Simulation summary

With rVV10, we obtain for TaWMo2S8 (P3m1) an elastic stiffness constant C<sub>33</sub> of 58.73 GPa, an elastic stiffness constant C<sub>44</sub> of 11.67 GPa and a Poisson's ratio from the Hill-averaged bulk and shear moduli of 0.257.
Calculations on tetragonal Co-Rh-Zn compound Co<sub>4</sub>Rh<sub>5</sub>Zn (P4/mmm, no. 123) (+1% uniaxial strain along [100]) with PET-OMat-S (machine-learned potential) yield an elastic strain energy of 0.729 meV/atom and a σ (uniaxial, tension positive) of 1.810 GPa.
With HSE06 hybrid DFT, we obtain for monoclinic magnesium molybdenum oxide (Mg<sub>2</sub>MoO<sub>5</sub>) (C2, no. 5) a calculated smallest valence-to-conduction band gap at the same k-point of 4.028 eV.
Calculations on PdCu2Zn2 (R-3m) with PET-OMat-S (machine-learned potential) yield an elastic stiffness constant C<sub>44</sub> of 32.03 GPa, a Poisson's ratio from the Hill-averaged bulk and shear moduli of 0.385, a polycrystalline longitudinal sound velocity of 4.296 km s⁻¹, a S-wave velocity of the polycrystalline material of 1.857 km s⁻¹ and an elastic Debye temperature θ<sub>D</sub> of 262.7 K.
Calculations on Nb4GaC2 (R-3m) (-1% uniaxial strain along [11-20]) with r2SCAN meta-GGA yield a volume per atom of 14 Å^3/atom.
Calculations on In2GaAlSe4 (I-4) with TASK yield a conduction-band effective mass of 0.74 m0.
Calculations on cubic Cr-Mg compound CrMg<sub>6</sub> (Fm-3m, no. 225) with AM05 (remark: not the ground state) yield a calculated band gap of 0.0 eV.
Calculations on half-Heusler PtTiGe (F-43m, no. 216) with DFT-LDA yield a harmonic average of the effective mass of holes over crystal directions of 0.659 m0.
With MACE-MPA-0 (machine-learned potential), we obtain for tetragonal Co-Ni compound Co<sub>3</sub>Ni<sub>5</sub> (I-4m2, no. 119) a Hill shear modulus of 112.5 GPa, an E<sub>Hill</sub> of 288.5 GPa, an elastic stiffness constant C<sub>11</sub> of 320.7 GPa, an elastic stiffness constant C<sub>12</sub> of 165.7 GPa, an elastic stiffness constant C<sub>13</sub> of 173.5 GPa and an elastic stiffness constant C<sub>33</sub> of 326.9 GPa.
Calculations on triclinic C<sub>7</sub>H<sub>7</sub>FO<sub>4</sub> (P-1, no. 2) with HSE06+D3 yield a calculated band gap of 3.7 eV.
With r2SCAN meta-GGA, we obtain for tetragonal Gd-Co-Al-Sn compound Gd<sub>2</sub>CoAl<sub>4</sub>Sn<sub>2</sub> (I4/mmm, no. 139) a D(E) averaged from about 0.2 eV below to about 0.2 eV above E<sub>F</sub> of 0.241 states/eV per atom, a spin polarisation near the Fermi level of -0.74 % and a highest spin moment of any atom of 6.834 μ_B.
With optB88-vdW, we obtain for TaVSSe3 (P3m1) a D(E) averaged from about 0.2 eV below to about 0.2 eV above E<sub>F</sub> of 0.550 states/eV per atom, a spin polarisation near the Fermi level of 3.69 % and a highest spin moment of any atom of 0.916 μ_B.
Calculations on tetragonal Zr-Fe-Zn compound Zr<sub>5</sub>FeZn<sub>4</sub> (P4/mmm, no. 123) with DFT-LDA yield a magnetization M of 0.0 μB/atom.
With DFT (PBEsol), we obtain for tetragonal Y-Cu-Zn-Ga compound Y<sub>2</sub>CuZn<sub>4</sub>Ga<sub>3</sub> (P-4m2, no. 115) (+2% biaxial strain in the (100) plane, other dimensions held) a D(E) averaged from about 0.2 eV below to about 0.2 eV above E<sub>F</sub> of 0.368 states/eV per atom, an elastic strain energy of 9.061 meV/atom and an average in-plane normal stress (+ tensile, − compressive) of 3.946 GPa.
With HSE06 hybrid DFT, we obtain for hexagonal Ti-Cd compound Ti<sub>2</sub>Cd (P6<sub>3</sub>/mmc, no. 194) a magnetization M of 0.7 μB/atom.
With DFT (PBEsol), we obtain for monoclinic Fe-Pd-Pt compound Fe<sub>2</sub>PdPt<sub>6</sub> (C2/m, no. 12) a magnetization M of 0.9 μB/atom.
With OFR2, we obtain for trigonal Gd<sub>2</sub>CN<sub>2</sub>O<sub>2</sub> (P-3m1, no. 164) a magnetization M of 2.0 μB/atom.
Calculations on cubic Nb-Sn compound NbSn (Pm-3m, no. 221) with DFT-LDA (remark: doubtful: it includes the strain energy of another functional's geometry) yield an energy relative to the I4/mmm phase of 109.7 meV/atom.
With AM05, we obtain for D019 MoCo<sub>3</sub> (P6<sub>3</sub>/mmc, no. 194) a magnetization M of 0.1 μB/atom.
With r2SCAN meta-GGA, we obtain for orthorhombic Sr-Ca-Pb compound SrCaPb (Pnma, no. 62) (+3.6% shear strain between [010] and [001]) a harmonic average of the effective mass of holes over crystal directions of 0.264 m0, an elastic strain energy of 3.480 meV/atom and a shear stress component of 0.865 GPa.
With HSE12s, we obtain for orthorhombic Al<sub>3</sub>NiPt<sub>2</sub>Zr<sub>2</sub>Hf (Ima2, no. 46) a calculated band gap of 0.0 eV.
With r2SCAN meta-GGA, we obtain for orthorhombic Ta-Pt compound Ta<sub>2</sub>Pt<sub>3</sub> (Cmcm, no. 63) a D(E) averaged from about 0.2 eV below to about 0.2 eV above E<sub>F</sub> of 0.832 states/eV per atom.
Calculations on triclinic Al<sub>2</sub>In<sub>2</sub>Li<sub>4</sub>Se<sub>3</sub>S<sub>5</sub> (P1, no. 1) (+1% biaxial strain in the (100) plane, other dimensions held) with DFT (PBEsol) yield an elastic strain energy of 1.145 meV/atom and an average in-plane normal stress (+ tensile, − compressive) of 0.931 GPa.
With r2SCAN meta-GGA, we obtain for cubic barium tantalum oxide (BaTaO<sub>3</sub>) (Pm-3m, no. 221) a Poisson's ratio from the Hill-averaged bulk and shear moduli of 0.279, a polycrystalline longitudinal sound velocity of 6.120 km s⁻¹, a S-wave velocity of the polycrystalline material of 3.389 km s⁻¹ and an elastic Debye temperature θ<sub>D</sub> of 469.3 K.